Calculated properties

crystal & system & functional & remark & shortest Ru–Al bond [Å] & longest Ru–Al bond length [Å] & shortest Ru–Ru bond [Å] & longest Ru-Ru bond distance [Å] & surface–adsorbate Ru–N bond length [Å] \\
\hline
bare RuAl(110) & surface Ru atom (bonded to 6 Al and 4 Ru, and to N of the adsorbate; 0.2 Å above the adsorbate-free surface's top heavy atom) beside intact adsorbed N2O, coverage 1.00 per nm² & r2SCAN+rVV10 & at best metastable, as a reacted form is lower & 2.61 & 2.77 & 2.92 & 3.11 & 1.88 \\